At the r²SCAN level, Mg5TiRh6 in Cmmm shows a density of states at the Fermi energy of 0.41 per eV per atom. According to r²SCAN, CaNi2Sn2 in I4/mmm has a reflectance at 450 nm of 42 %, a reflectance at 550 nm of 41 %, a reflectance at 633 nm of 38 % and a reflectance at 650 nm of 39 %. At the r²SCAN level, LaIn4 in Imma shows a single-crystal elastic constant C11 of 85.4 GPa, a single-crystal elastic constant C12 of 38.5 GPa, a single-crystal elastic constant C13 of 50.3 GPa, a single-crystal elastic constant C22 of 86.3 GPa, a single-crystal elastic constant C23 of 26.8 GPa and a single-crystal elastic constant C33 of 86.7 GPa. According to r²SCAN, B2 VRu has a Curie point temperature of 467 K, a mean-field transition temperature TMF of 531 K, a paramagnetic Curie temperature θp of 531 K and a spin-wave bandwidth of 699 meV. According to r2SCAN+rVV10, K2Pb3Cl8 in C2/m has a minimum Pb–Cl interatomic distance of 2.82 angstrom and a minimum K–Cl interatomic distance of 3.10 angstrom. According to r²SCAN, Sr2Pt6Ge3 in P-62m has a formation enthalpy of -0.72 eV/atom. According to r2SCAN+U, delafossite platinum cobaltate has a mean Co Bader volume of 7.0 Å^3, a mean Pt Bader volume of 16.3 Å^3 and a mean O Bader volume of 8.9 Å^3. According to r²SCAN, LuAP in Imma has an average net Bader charge per Lu atom of 2.21 e, an average net Bader charge per Al atom of 2.60 e and an average net Bader charge per O atom of -1.60 e.